Calculated properties

According to transition-state theory on r²SCAN+rVV10, the reaction Si-O + H2O → Si-OH + H-O of one molecule with one Si-O bond in Si$_{32}$C$_{16}$O$_{48}$H$_{32}$ supercell representing OSG (SiCOH) with one CH$_2$ bridge per three oxygen bridges (single typical site: bond length 1.63 Å, Si under attack with 2 O and 2 C neighbors, departing O with 2 Si neighbors and a bond angle of 145°) (remark: not checked against measurements; the glass is a bond-switching model; may be several orders of magnitude too high; rough, as the saddle's unstable mode wasn't resolved; no tunnelling or back reaction) has a base-10 logarithm of the unimolecular rate constant in s⁻¹ for reaction of the pre-reactive complex at 25 °C of -21.7 and a log10(r/s⁻¹) for the per-bond rate r at 25 °C and an equilibrium gas pressure of 1 bar of -21.7.